DFT results

r2SCAN ΔSCF run on beta-silicon nitride, Re_Si center, charge -1, atom: N with 2 Si at 1.66 to 1.67 Å and 1 Re at 1.99 Å, 2.0 Å from the defect (remark: such values missed their lab check) finished: nitrogen 1s core-electron binding energy minus its value at the same site in the defect-free lattice = -1.58 eV, N 1s BE shift referenced to the mean over N sites in the pristine host = -1.48 eV, initial-state N 1s binding-energy shift with respect to the corresponding site in the pristine crystal = -1.26 eV, core-hole screening component of the nitrogen 1s XPS chemical shift vs. the same crystallographic site in the defect-free crystal = -0.32 eV
transition-state theory on ωB97M(2)//PBE0-D3(BJ) run on the gas-phase reaction AlH2Et → AlH3 + C2H4 (remark: not checked against measurements) finished: log10 of the HPL rate constant k∞ in s⁻¹ at 200 °C = -1.8, log10 of the HPL rate constant k∞ in s⁻¹ at 300 °C = 0.7, log10 of the HPL rate constant k∞ in s⁻¹ at 400 °C = 2.5
transition-state theory on HSE06-D3(BJ)//r2SCAN+rVV10 run on a-Al₂O₃ slab with 7.2 surface OH per nm², reaction O-H* + Ru(tmm)(CO)3 → O-Ru(CO)3(tmm·H)* (Ru(tmm)(CO)3 = tricarbonyl(trimethylenemethane)ruthenium) at a full inhibitor layer of butylphosphonic acid (bound by BuPO3H2 + OH* → PC4H10O3* + H2O; 5.4 per nm²), less one molecule per cell,, lateral cell area 1.11 nm², under 10 Pa of gas (remark: not checked against measurements; from a constrained structure, not a true saddle; one patch of a glass that a learned potential made; the final products' energy is unknown; the reference layer relaxed to a lower form; the slab has a lower form; with estimated vibrations) finished: log10 of the site-normalized net reaction rate in s⁻¹ at 150 °C, with competing channels neglected = -82.0, log10 of the site-normalized net reaction rate in s⁻¹ at 250 °C, with competing channels neglected = -66.7, log10 of the site-normalized net reaction rate in s⁻¹ at 350 °C, with competing channels neglected = -56.2
DD-RSH-CAM run on monoclinic ZrO2 (space group P21/c), interstitial Si finished: shortest Si–O separation, defect charge +4 = 1.68 Å, shortest Si–O separation, defect charge +2 = 1.66 Å, shortest Si–O separation, defect charge 0 = 1.74 Å
ωB97M-V//ωB97X-D3(BJ) run on gas-phase ion-pair formation e⁻ + Si(iPr)Cl2 → SiCl2⁻ + iPr⁺ + e⁻ (remark: not checked against measurements) finished: thermochemical threshold Eth(0 K) = 7.78 eV
optB88-vdW//rev-vdW-DF2 run on SiFI2 adsorbed on Si-terminated hexagonal MoSi2(10-11) (remark: the same calculation in rev-vdW-DF2 missed its lab check; an adsorbate has partly split) finished: ΔEf [HF(g)/SiH₄(g)/HI(g)/H₂(g) reference] = -3.81 eV
RPBE//rev-vdW-DF2 run on the reaction SiH2F* → SiHF* + H* on Mo(321) (remark: not checked against measurements) finished: ΔEr (each adsorbed species calculated separately) = -0.39 eV
CCSD(T)//PBE0-D3(BJ) run on gas-phase reaction [BaEt2]2 → 2 BaEt2 (remark: not checked against measurements) finished: dissociation enthalpy ΔH at 298 K = 214.6 kJ mol⁻¹